Compound; Space group; System; Method; Remark; Result
Mo5B2P; No. 69; C-for-B substitution, 1 of 8 replaced; HSE06; -; density of states within about 0.4 eV of the Fermi level 0.513 states/eV per atom
Ga4BP5; R3m; (11-20) surface, 3.7 Å film; r²SCAN; -; electron affinity 3.78 eV
Pt2AgB; R3m; -; r²SCAN; -; "density of states within about 0.2 eV of the Fermi level 0.222 states/eV per atom; mean Fermi velocity 7.380 10⁵ m/s"
M'-type gadolinium tantalate; -; -; DD-r2SCANH; -; largest spin moment on one atom 6.953 μB
SnPd2Ca (100) surface; No. 59; d_slab = 11.4 Å; LDA; -; density of states within about 0.2 eV of the Fermi level 0.461 states/eV per atom
TaTi3C2N2; No. 166; vanadium-for-Ta substitution, 1 of 4 replaced; r²SCAN; -; density of states within about 0.4 eV of the Fermi level 0.379 states/eV per atom
Ga4Zn3PtLa2; No. 115; neutral Ga self-interstitial, 30-site supercell; PBEsol; -; density of states within about 0.4 eV of the Fermi level 0.355 states/eV per atom
Ni2PtCo4; No. 160; -; EAM (force field); -; lowest optical phonon at the zone centre (negative if imaginary) 44.75 cm⁻¹
Zn2WTi5; No. 139; -; SG4; -; density of states within about 0.4 eV of the Fermi level 1.309 states/eV per atom
GaInSb2 (110) surface; No. 31; d_slab = 8.7 Å; HLE17; -; ionization potential 5.59 eV
Al6GaZn5Hf4; No. 69; middle one of the dopant pairs; r2SCAN+SOC; doubtful: the average over energy may be far from the value at the Fermi level itself, and can even change the other way; density of states within about 0.4 eV of the Fermi level 0.259 states/eV per atom
Ga2In3Sc3N8; No. 10; neutral missing Sc atom (site 2 of 2), 32-site supercell; LDA (VWN); doubtful: the moment doesn't fit the electron count, so bands are partly filled on this k-mesh; "net spin moment of the cell 0.660 μB; largest spin moment on one atom 0.050 μB"
Nb2CSTe; P3m1; sheet, 3 layers; r2SCAN+D3(BJ); doubtful; work function 5.91 eV
AlIn3O6; No. 148; Ga-for-Al substitution (site 1 of 2), 1 of 4 replaced; DD-r2SCANH; -; "calculated widest gap near the Fermi level 4.087 eV; calculated gap between filled and empty levels 4.087 eV"
InPtSr; No. 157; Pb-for-In substitution, 1 of 9 replaced; PET-MAD-S 1.6 (machine-learned potential); -; substitution energy 0.26 eV
Ga3PdCa3Ge2 (10-10) surface; No. 189; d_slab = 6.0 Å; MACE-MPA-0 (machine-learned potential); -; surface energy 0.82 J/m²
Ag4Au5; No. 139; -; r2SCAN+D3(BJ); -; density of states within about 0.4 eV of the Fermi level 0.267 states/eV per atom
V3Se2S2; No. 8; -; MS-PBEl; doubtful: the cells may be in different spin or electronic states, so their differences needn't come from the stated change; "density of states within about 0.4 eV of the Fermi level 0.357 states/eV per atom; spin polarisation near the Fermi level 14.19 %; largest spin moment on one atom 1.978 μB"
AuAgK2S2 (100) surface; No. 12; d_slab = 12.1 Å; LAK; doubtful: it includes the strain energy of another functional's geometry; surface energy 0.34 J/m²
In2Sc3Mg (10-10) surface; No. 164; d_slab = 12.9 Å; PET-OMAD-S (machine-learned potential); -; surface energy 1.22 J/m²
hexagonal tantalum diboride (11-20) surface; -; d_slab = 7.7 Å; LDA; -; density of states within about 0.2 eV of the Fermi level 0.233 states/eV per atom
AlBAs2 (11-20) surface; No. 160; d_slab = 9.2 Å; HSE06; doubtful: it includes the strain energy of another functional's geometry; surface energy 0.60 J/m²
NiPtTi6Si8; No. 6; -; LDA; -; density of states within about 0.4 eV of the Fermi level 0.610 states/eV per atom
Al4PAsSb2; No. 160; neutral Al-on-Sb antisite defect (site 2 of 2), relative to the pure elements, supercell of 32 atoms; LDA; doubtful: it includes the strain energy of another functional's geometry; formation energy 2.04 eV